Calculations on VLi$_2$NaS$_2$Se$_2$ (space group Cmm2, no. 35) with DFT-PBEsol yield an effective mass of electrons of 1.93 m0. With rev-vdW-DF2, we obtain for YTeI (space group Pmmn, no. 59) an effective mass of electrons of 0.63 m0. Calculations on Cd8S7O (space group P3m1) with vdW-DF3-opt2 yield an effective mass of electrons of 0.09 m0. Calculations on Hg$_2$BeSe$_3$ (space group Cmc2$_1$, no. 36) with DFT-r2SCAN yield an effective mass of electrons of 0.08 m0. Calculations on Sn$_2$MgBeP$_4$ (space group I$\bar{4}$2m, no. 121) with rVV10 yield an effective mass of electrons of 0.15 m0. With DFT (LDA), we obtain for SrRa$_3$Se$_4$ (space group Cmmm, no. 65) (remark: doubtful) an effective mass of electrons of 0.41 m0. Calculations on YVS4 (space group P-1) with rVV10 (remark: doubtful) yield an effective mass of electrons of 2.05 m0. Calculations on CaMg2Se3 (space group P-3m1) with DFT-PBEsol yield an effective mass of electrons of 0.39 m0. With SCAN+rVV10, we obtain for Sn2GeSi5 (space group Cmm2) an effective mass of electrons of 0.32 m0. With DFT-r2SCAN, we obtain for AlAg$_2$BSe$_4$ (space group I$\bar{4}$, no. 82) an effective mass of electrons of 0.16 m0. Calculations on Zn5S3Te2 (space group Imm2) with BEEF-vdW yield an effective mass of electrons of 0.12 m0. With r²SCAN+D3(BJ), we obtain for ordered BBr$_{0.5}$I$_{2.5}$ (space group Pm, no. 6) an effective mass of electrons of 2.20 m0.